Calculated properties

We ran HSE06 + spin-orbit coupling on the GaP0.3125Sb0.6875/In0.4375Al0.5625As interface, (001) orientation, at the in-plane lattice constant of InP and found that its hole barrier from the first layer into the second is 0.775 eV and its theoretical second layer's gap is 1.528 eV.
When fcc Co(100) covered by TaC(100) is calculated with r2SCAN+rVV10, the work of separation is 2.93 J/m², the shortest distance across is 2.00 Å and the contact potential is -0.86 eV.
We ran r2SCAN+rVV10 on Fm-3m CeO2(111) on I4/mmm Bi2O2Se(101) and found that its work of separation is 0.41 J/m², its shortest distance across is 2.56 Å and its interface dipole is 0.06 eV.
We ran r²SCAN on a Nb contact to ZnTe(001) and found that its interface energy is 0.61 J/m².